Q: What does r2SCAN+U+rVV10 give for cubic Rb2CaVCl6 [No. 225]?
A: The electron occupation of the 4p subshell per rubidium atom is 6.0, the band center ε_4p − E_VBM of occupied Rb states is -10.81 eV, the electron occupation of the 3d subshell per vanadium atom is 3.6, the band center ε_3d − E_VBM of occupied V states is -1.02 eV, the electron occupation of the 3p subshell per chlorine atom is 5.7 and the band center ε_3p − E_VBM of occupied Cl states is -3.48 eV.

Q: What does r2SCAN meta-GGA give for monoclinic Y2CuIn3 [No. 8]?
A: The electron occupation of the 5p subshell per indium atom is 2.4 and the centre of gravity of the occupied In 5p states with respect to the Fermi energy is -2.60 eV.

Task: estimate the r2SCAN meta-GGA result for hexagonal Y3PdIn3Si2 [No. 189].
Answer: electron occupation of the 5p subshell per indium atom 2.2, centre of gravity of the occupied In 5p states with respect to the Fermi energy -3.58 eV, electron occupation of the 3p subshell per silicon atom 3.0 and centre of gravity of the occupied Si 3p states with respect to the Fermi energy -3.11 eV

Q: What does r2SCAN meta-GGA give for monoclinic Pb10O4(BO3)3I3 [No. 9]?
A: The electron occupation of the 2p subshell per oxygen atom is 4.9, the band center ε_2p − E_VBM of occupied O states is -2.86 eV, the electron occupation of the 5p subshell per iodine atom is 5.4 and the band center ε_5p − E_VBM of occupied I states is -1.05 eV.